Computed values

GaN(10-10), with one NH2 on each top Ga and one H on each top N, Cl atom (no bond to the surface; accepting 5 H bonds from N) of reacted HCl (split into Cl (with no bond to the surface) and H (on N)), coverage 1.01 per nm²
functional: HSE06 ΔSCF on r2SCAN+rVV10 geometries
remark: not checked against measurements; other products may be lower
Cl 2p3/2 binding energy shift relative to Cl bonded to H in gas-phase HCl: -6.05 eV

clean C54 TiSi2(001) surface, Cl atom (bonded to Ti of the surface; one of 2 alike) of reacted MoCl5 (split into Cl3Mo (on Si and Ti) and 2 × Cl (on Ti)), at a coverage of 0.64/nm²
functional: r2SCAN ΔSCF on r2SCAN+rVV10 geometries
remark: not checked against measurements; the thin slab distorts; the surface is metastable, as it has a lower form; may be in another magnetic state; other products may be lower
Cl 2p3/2 binding energy shift relative to Cl bonded to H in gas-phase HCl (work function of the adsorbate-free surface added): -5.92 eV
Cl 2p3/2 BE shift, initial-state part (adsorbate-free surface WF added, reference: Cl bonded to H in gas-phase HCl): -1.73 eV
Cl 2p3/2 BE shift due to final-state effects, referenced to Cl bound to H in HCl vapor (WF of the adsorbate-free surface added to the BE): -4.19 eV